{"compound": "PrNiSi", "space_group": "I41md", "method": "DFT-r2SCAN", "formation energy per atom [eV/atom]": -0.73}
{"compound": "titanium tritelluride", "space_group": "P21/m", "method": "rev-vdW-DF2", "average volume per atom [A^3/atom]": 26.9}
{"compound": "surface with H–Si(CH2)–Si–F dimers under +0.5% strain", "method": "VASP (PBE, half hole)", "right-atom Si 2p core level shift [eV]": 0.99}
{"compound": "Mg3Ti2O5", "space_group": "R-3m", "system": "(10-11) surface", "method": "DFT-r2SCAN", "remark": "may be polar", "surface energy per unit area [J/m2]": 1.69}
{"compound": "Cs2CaF4", "space_group": "I4/mmm", "method": "DFT-HSE06", "computed smallest valence-to-conduction band separation at the same k-point [eV]": 8.35}
{"compound": "SiO2: α-quartz with 3 O added, in charge state −2, structure ab2abc", "method": "Our DFT code (PBEsol)", "energy relative to the starting structure [eV]": -0.30}
{"compound": "cubic pyrochlore yttrium pyrogermanate", "method": "DFT (LDA)", "formation energy per atom [eV/atom]": -3.00}
{"compound": "Ra2PdAu intermetallic", "space_group": "Fm-3m", "system": "(110) surface", "method": "DFT-r2SCAN", "work function [eV]": 2.11}
{"compound": "potassium indium oxide K5InO4", "space_group": "Pmmn", "method": "DFT-r2SCAN", "formation energy per atom [eV/atom]": -1.46}
{"compound": "rubidium iodide RbI7", "space_group": "Pc", "method": "r²SCAN+rVV10", "formation energy per atom [eV/atom]": -0.42}
{"compound": "ZnIn2Te2O10", "space_group": "Pbcn", "method": "HSE06+D3", "formation energy per atom [eV/atom]": -1.34}
{"compound": "nickel gallium aluminum silicide Ni2GaAlSi", "space_group": "P3m1", "system": "(01-11) surface", "method": "RPBE", "carbon adsorption energy calculated with the RPBE functional [eV]": 3.08, "oxygen adsorption energy calculated with the RPBE functional [eV]": -0.25, "difference in energy of adsorption (C minus O) at the GGA-RPBE level [eV]": 3.33}
{"compound": "scandium indium nitride Sc2In4N", "space_group": "Amm2", "method": "DFT-r2SCAN", "total magnetic moment per atom [Bohr magnetons per atom]": 0.00}
{"compound": "co-doped SiGe alloy (Ge fraction 30%, Ga doping 10^19.5/cm³, Sn doping 10^20/cm³, growth temperature 900 °C)", "method": "VASP (PBEsol with hybrid band edges)", "log₁₀(p/cm⁻³)": 19.50, "acceptor depth [eV]": 0.0326, "log10(compensating charge concentration [cm^-3])": 13.5, "μ − μ_sat [eV]": -0.110}
{"compound": "Mg3SbAs", "space_group": "P3m1", "system": "ion: Mg, by: vacancy", "method": "the learned potential PET-MAD (on structures that it relaxed and DFT didn't)", "magnesium vacancy migration energy Em (machine-learning interatomic potential) [eV]": 0.21, "activation energy for magnesium migration in all three dimensions by the vacancy mechanism, from a machine-learned interatomic potential [eV]": 0.57}
{"compound": "AlSb–GaSb alloy (10% GaSb) doped with Ge to 10^19.33 cm⁻³, grown at 700 °C, anion share 0 and a hydrogen partial pressure of 10^−3 bar, with a post-growth anneal at 350 °C", "method": "VASP (PBEsol with hybrid band edges)", "remark": "in holes, at the solubility limit", "log10 of the doping limit per cubic centimeter": 19.24}